We ran HSE06 on r2SCAN geometries on a Ga atom (bonded to 4 O; 3.65 Å from the defect) at an O vacancy (charge 0; the missing O was bonded to 3 Ga; nearest metals Ga at 1.5 Å, Ga at 1.7 Å, Ga at 1.9 Å, Ga at 3.6 Å and Ga at 3.6 Å) in non-crystalline In-Ga oxide of metal composition In:Ga = 1:5 (remark: such values missed their lab check; a learned potential made the glass) and found that its ⁷¹Ga C_Q is 19.1 MHz.

When a Ga atom (neighbours O at 1.86, 1.87 and 1.89 Å; H at 1.60 Å; nearest metal Zn at 2.92 Å; 1.6 Å from the defect) at an O vacancy holding one H (charge -1; as H on metal; the missing O was bonded to 2 Ga and 2 Zn; nearest metals Ga at 1.8 Å, Zn at 2.2 Å, Ga at 2.4 Å, Zn at 3.3 Å and Ga at 3.6 Å) in amorphous InGaZnO_x (In/Ga/Zn molar ratio 1/3/2) is calculated with LAK ΔSCF on r2SCAN geometries (remark: not checked against measurements; a learned potential made the glass; metals trap two of the electrons, and in HSE06 such forms are almost never as stable as charge +1; without the cell's charged background, about 0.2 eV higher per unit of positive charge), the Ga 2p core-level shift (CLS) from the mean Ga binding energy in the pristine film is 0.17 eV.

When La on Hf's site next to Y on Hf's site in HfSiO4 (I41/amd) (charge 0, spin 1, about C1 symmetry, nucleus: La with 8 O at 2.29 to 2.48 Å, part of the defect, 4.84 Å from the atom with the most spin) is calculated with r2SCAN on HSE06 geometries (remark: the defect's images may have set the spin's place), the N↑ − N↓ in the atom's Voronoi cell is 0.021 electrons.

We ran ωB97M-V/SMD//B3LYP-D4 with no outer waters on [Sc(C2H5O7P2)(H2O)4] in aqueous solution (pentagonal bipyramidal, singlet, ligand bound by 3 phosphoryl O, protonated at alcohol O and phosphoryl O; ligand, in any protonation state: 1-hydroxyethane-1,1-diphosphonate) and found that its Sc charge in Knizia's intrinsic atomic orbital scheme is 1.38 e, its ligand IAO charge, 1-hydroxyethane-1,1-diphosphonate is -2.10 e, its mean net charge per inner-sphere water molecule in the intrinsic atomic orbital basis is 0.18 e and its IAO charge on the most positive H is 0.442 e.

We ran PBEsol ΔSCF on r2SCAN+rVV10 geometries on a Ga atom (bonded to 3 Cl, and to O of the surface) of intact adsorbed Ga2Cl6 on silanol-terminated SiO2 (α-cristobalite, (101) face) with 4.9 single ≡Si–OH sites per nm² (surface concentration Γ = 0.61 nm⁻²) (remark: its lab check passed, but had no case like this; partly dissociated, with a bond stretched by over 18%; its calibration, in a metal, may not carry over) and found that its binding energy Eb of the gallium 2p3/2 level with respect to the vacuum level of the surface without adsorbates (calibrated to one measured line) is 1124.84 eV.

We ran r2SCAN on r2SCAN+rVV10 geometries on a C atom (bonded to 2 H, C and Ga, and to W of the surface; one of 3 alike) of intact adsorbed GaEt3 on adsorbate-free W(110) (surface concentration Γ = 0.88 nm⁻²) (remark: at best metastable, as a reacted form is lower) and found that its net Bader charge of the carbon atom in the ground state is -0.43 e, its final-state partial charge on C from Bader analysis, including the charge of the core hole is -1.20 e, its change in adsorbate Bader electron population from the ground state to the core-hole state (overestimates electron transfer) is 0.60 and its initial-state ΔBE(C 1s) range across like atoms (max − min) is 0.12 eV.

We ran rev-vdW-DF2 on a 2-atom Sn cluster on Si(111), with one CH3 on each top Si atom (lowest form found, unreacted with the surface) (remark: the same calculation in r2SCAN+rVV10 missed its lab check; the program warned about an electronic state) and found that its Eb = (E_slab + n E_atom − E_cluster/slab)/n is 1.47 eV.

We ran TASK on a Ga vacancy near the interface of pseudomorphic Al0.25Ga0.75N on GaN(0001) (1.0 Å into the Al0.25Ga0.75N from interface 2, the N face, (000-1), of GaN against Al0.25Ga0.75N, at a site bonded to 4 N) (remark: one site in one model; one charge is only metastable; a broken-symmetry spin state; the same calculation in HSE06 missed its lab check) and found that its trap energy ET − EV for the +1/0 transition, with respect to the GaN valence band is -0.01 eV.

When the ligand transfer F* + AlCl(CH3)2 → CH3* + AlFCl(CH3), which hands CH3 to a top Sc atom (originally bonded to 5 F; already with 1 CH3 in place of as many F) on ScF3(100), fivefold site (1.62 nm² surface cell) is calculated with r2SCAN+rVV10 (remark: other bonds change too), the r(C-Sc) at the TS, bond formed is 2.21 angstrom, the r(Al-F) at the TS, bond formed is 1.82 angstrom, the aluminum-carbon distance in the transition-state geometry, for the bond that breaks is 3.02 angstrom, the fluorine-scandium distance in the transition-state geometry, for the bond that breaks is 2.48 angstrom and the lower bound on the barrier's imaginary frequency along the reaction coordinate at the transition state is 92 1/cm.

When an O atom (bonded to 3 Ga at 1.84 to 2.00 Å) (the higher in coupling of 2 such) in Ga2O3 in the amorphous state (defect-free, melt-quenched sample 8) is calculated with HSE06 on r2SCAN geometries (remark: such values missed their lab check; a learned potential made the glass; the sign means little, as η is near 1), the ¹⁷O quadrupole coupling C_Q (eQV_zz/h) is 5.93 MHz.

We ran r2SCAN+rVV10 on perovskite BaTiO3 with 4 La for Ba and 4 Sc for Ti in 8 formula units (one quasi-random cell, stress-free, space group Cc, pseudocubic axes a ≤ b ≤ c) (remark: not checked against measurements) and found that its lattice parameter a is 4.011 angstrom, its unit-cell dimension b is 4.011 angstrom, its cell length c is 4.038 angstrom, its cell volume per formula unit is 64.97 Å3, its mean metal–anion–metal bridging angle between octahedra is 163.3 deg and its largest departure of a unit-cell angle from 90° is 0.3 deg.

We ran r2SCAN+rVV10 on rev-vdW-DF2 geometries on an ordered monolayer of the thiol C6H5F9S (R-SH → RS* + H*, R = 1H,1H,2H,2H-perfluorohexyl, H* on a surface anion) on adsorbate-free rutile-type TiO2(110) (molecular coverage 2.61 nm⁻², 1 per periodic cell) (remark: not checked against measurements; sensitive to the slab's thickness) and found that its energy change per molecule on reaction of the gas with the uncoated surface (negative if energy is released) is -1.45 eV.

We ran ωB97M-V/SMD//B3LYP-D4 with no outer waters on [Sn(HSO4)(SO4)(OH)(H2O)3] in aqueous solution (octahedral, singlet, ligand bound by 2 sulfuryl O, protonated at sulfuryl O; ligand, in any protonation state: sulfate) and found that its lowest Wiberg bond order from Sn to the ligand's sulfuryl O is 0.44, its highest Wiberg bond order from Sn to the ligand's sulfuryl O is 0.51, its Sn–OH Wiberg bond index is 0.71, its smallest Sn–O(water) Wiberg bond index (WBI) is 0.36 and its largest Sn–O(water) Wiberg bond index is 0.40.

We ran r2SCAN on Pb-doped Si3Ge (P-4m2, 3.12% of Ge sites substituted, 3.8×10²⁰ cm⁻³) (ordered alloy supercell, periodic charge-neutral doping, pristine r2SCAN lattice constants, SOC not included) (remark: the same calculation in HSE06 missed its lab check) and found that its calculated shift in bandgap energy from the undoped to the doped crystal (host-like band edges) is -0.056 eV.

We ran HSE06 on r2SCAN geometries on an O atom (bonded to 1 In and 3 Zn; 3.29 Å from the defect) at an O vacancy holding one H (charge +1; as H on metal; the missing O was bonded to 2 In and 2 Zn; nearest metals Zn at 1.7 Å, In at 2.2 Å, In at 2.5 Å, Zn at 2.7 Å and Ga at 3.2 Å) in amorphous InGaZnO_x (In/Ga/Zn molar ratio 1/1/2) (remark: such values missed their lab check; a learned potential made the glass) and found that its ¹⁷O quadrupole coupling C_Q (eQV_zz/h) is 2.95 MHz.

When a vanadium-on-titanium substitution in tetragonal SrTiO3 (I4/mcm, #140) (charge -1, spin 1, about C1 symmetry, nucleus: Ti with 6 O at 1.84 to 2.04 Å, 3.85 Å from the atom with the most spin) is calculated with r2SCAN on HSE06 geometries (remark: some of the distortion may be the host's own), the N↑ − N↓ in the atom's Voronoi cell is 0.052 electrons.

We ran rev-vdW-DF2 on the transition state for inward diffusion of N at IrAl(110) with mixed Al/Ir termination (5.9 N/nm² (3/cell), weakest-bound adatom, surface ↔ subsurface (≤ 2.15 Å deep), most stable site of each, rest on the surface) (remark: the layer reconstructs the surface, and other reconstructions may be lower; the saddle leads to a state with another adatom moved) and found that its height of N relative to the top atomic plane of the clean surface is -0.35 angstrom, its distance between N and the closest Al atom is 1.88 angstrom, its distance between N and the closest Ir atom is 1.88 angstrom, its distance between N and its nearest N neighbour in the adsorbed layer is 2.43 angstrom and its q_Bader(N) is -1.09 e.

When Pb on Ga's site in zinc-blende GaP (F-43m) is calculated with DD-RSH-CAM (remark: a charge may not be stable; this method missed its lab check on levels), the 0–0 transition energy for hole capture starting from charge state 0 is 1.77 eV, the relaxation energy for hole capture in charge state 0 is 0.23 eV, the average phonon energy for hole capture in charge state 0 is 38 meV, the lower-bound Huang-Rhys factor for capture of a hole by the defect with charge 0 is 6.0, the classical NMP hole-capture barrier (initial charge state 0) is 2.61 eV and the Eem (radiative h⁺ capture, initial charge 0) is 1.54 eV.

When the reaction Mg-O + HCl → Mg-Cl + H-O of one molecule with one Mg-O bond in MgSiO3 in the amorphous state (in the reaction product, at one Mg–O bond (1.91 Å) selected for a low-lying transition state, attacked Mg with 5 O neighbours, leaving O with 1 Si and 2 Mg neighbours at 88° and 170° to the bond) is calculated with r2SCAN+rVV10 (remark: a learned potential made the glass; other bonds change too; the molecule falls apart with no barrier; the attacked bond doesn't fully break), the r(Mg_attacked–O_leaving) is 2.13 angstrom, the Mg(attacked)–Cl(molecule) distance is 2.45 angstrom, the Cl(molecule)–H(transferred) distance is 2.86 angstrom and the internuclear distance r from the migrating H to the leaving-group O is 0.99 angstrom.

We ran r2SCAN on HSE06 geometries on a nickel-on-tin substitution (Ni_Sn) in rutile SnO2 (charge -1, spin 3/2, about D2h symmetry, nucleus: O with 3 Sn at 2.06 to 2.07 Å, 4.65 Å from the atom with the most spin, mean of 2 alike) (remark: the ground state is unsure) and found that its ¹⁷O CQ is 6.40 MHz and its N↑ − N↓ in the atom's Voronoi cell is 0.010 electrons.

We ran r2SCAN+rVV10 on I-adsorbed ZrN(100) (θ = 4.8 I/nm², initially adsorbate-free surface) (0.84 nm² surface cell) and found that its mean Bader charge of added I bonded to 1 Zr is -0.57 e and its mean I-Zr bond length for added I bonded to 1 Zr is 2.786 angstrom.

We ran DD-PBE0 on HSE06 geometries on the silicon-yttrium pair (Si_La–Y_La) in hexagonal La2O3 (charge 0, spin 1/2, about Cs symmetry, nucleus: La with 7 O at 2.39 to 2.88 Å, 3.69 Å from the atom with the most spin, mean of 2 alike) (remark: this charge is never the stable one) and found that its N↑ − N↓ in the atom's Voronoi cell is 0.117 electrons.

We ran r2SCAN on Cr_i migration in Ni3Si (Pm-3m, #221) and found that its Bader charge on Cr at the saddle point is 0.45 e, its μ(Cr) at the transition state is 1.76 μ_B, its defect relaxation volume in the saddle-point configuration is 22.4 Å3, its d_min(Cr-Ni) at the TS is 2.09 angstrom and its d_min(Cr-Si) at the TS is 2.25 angstrom.

When the carbon-germanium pair (C_Si–Ge_Si) in β-Si3N4 (q = -1, S = 1/2, approximately C1 symmetry) is calculated with r2SCAN on HSE06 geometries, the total spin population on the C atoms is 0.62 electrons, the total spin population on the Ge atoms is 0.05 electrons, the total spin population on the N atoms is 0.20 electrons and the total spin population on the Si atoms is 0.13 electrons.

When substitutional N on an O site near the amorphous Al2O3/amorphous InGaZnO4 interface (at a depth of 2.7 Å in amorphous InGaZnO4 from interface 2, with 1 Ga, 2 In and 1 Zn nearest neighbors) is calculated with HSE06 (remark: one site in one model; the defect moves or rebonds away from this site), the net spin polarization N↑ − N↓ in charge state +4 is 1 μ_B, the nearest-neighbor distance of the N atom, to O, charge state +4 is 1.287 angstrom, the IAO charge on the nitrogen atom (q = +4) is 0.15 e and the maximum on-site spin moment from Hirshfeld partitioning, on N, charge state +4 is 0.52 μ_B.

When a surface Co atom (bonded to 9 Co, and to Cl of the adsorbate; 0.1 Å above the adsorbate-free surface's top heavy atom; one of 6 alike) beside the adsorbed product of the step SiH2Cl* → SiH2* + Cl* (earlier: SiH2Cl2 dissociates at its bond to Cl) on adsorbate-free Co(0001) (surface concentration Γ = 1.19 nm⁻²) is calculated with PBEsol ΔSCF on r2SCAN+rVV10 geometries (remark: its lab check passed, but had no case like this; the product may have lower forms; about the mean of a spin-split line), the binding energy offset of the cobalt 2p3/2 photoemission peak from the substrate's own peak is -0.18 eV.

We ran HSE06 ΔSCF on r2SCAN+rVV10 geometries on a C atom (in C12H10Co2O6; bonded to O, C and 2 Co) of reacted dicobalt hexacarbonyl tert-butylacetylene (rearranged) on hydroxylated (-111) surface of monoclinic ZrO2 with 4.5 bridging OH groups per nm² (surface concentration Γ = 0.75 nm⁻²) (remark: its lab check passed, but had no case like this; other products may be lower) and found that its binding energy Eb of the carbon 1s level with respect to the vacuum level of the surface without adsorbates (calibrated to one measured line) is 291.25 eV.

When orthorhombic antipolar Hf0.5Zr0.5O2 (space group No. 61, Pbca) containing zinc on 3.12% and tungsten on 3.12% of its cation sites (0 GPa, Hf15Zr15ZnWO64 quasirandom supercell, single configuration) is calculated with r2SCAN (remark: not checked against measurements), the relative energy (polar Pca2_1 phase = 0) is -11.2 meV per formula unit.

We ran r2SCAN ΔSCF on HSE06 geometries on an O atom (bonded to 2 Si at 1.62 to 1.63 Å and 1 Zr at 2.73 Å; 3.8 Å from the defect's centre; 0.7 Å into the amorphous SiO2 from the interface) at interstitial H (charge -1; 0.4 Å into the amorphous SiO2 from the interface) in a stack of a-ZrO2-coated a-SiO2 (remark: atoms' shifts narrowly missed their lab check; one small model of the interface; includes a wider rearrangement of the stack) and found that its O 1s binding energy shift with respect to the same atom without the defect is -0.71 eV.

We ran optB88-vdW//rev-vdW-DF2 on C2 adsorbed on the Al/Co-terminated (110) surface of CoAl precovered with Al at 14.3 nm⁻² (surface cell area 0.91 nm²) (remark: the same calculation in rev-vdW-DF2 missed its lab check on clean surfaces; an adsorbed state may be short-lived) and found that its formation energy relative to CH4(g) and H2(g) is 3.65 eV.

We ran B3LYP-D4/C-PCM on the first transition state in the aqueous cleavage of the Hf-O bond of HfF3-OSi(OH)3 (a cluster model of a silicate of Hf) by HCl (3 further explicit waters, etchant at 1 mol/L, its parts already together, a path on which the metal first binds the new group; at this point: Hf-Cl forms) and found that its Hf–O distance to the leaving group is 2.019 angstrom.

When an α-In2Se3-type monolayer of AlGaSeTe2 (Te-Al-Se-Ga-Te from the bottom) (the polar form is the one with its fourfold metal below, in a form with sixfold metals and the middle anion centred (AbCaB), on its own relaxed lattice) is calculated with LDA (remark: not checked against measurements; the gap closes away from the polar form, so it's sensitive to the k-mesh; the polar form is unstable), the energy measured from that of the polar configuration is 88.48 meV per 5-atom cell.